Calculations on Al3BC (space group P63cm) with HSE yield a calculated bandgap of 1.04 eV. Calculations on CuAlSeS (space group I212121) with DD-r²SCANH with spin-orbit coupling yield a calculated bandgap of 2.92 eV. Calculations on Y6Ir5 (space group I4/mmm) with r²SCAN yield a calculated bandgap of 0.00 eV. Calculations on SrLaTa₂O₃N₃ (space group Pc) with HSE yield a calculated bandgap of 2.07 eV.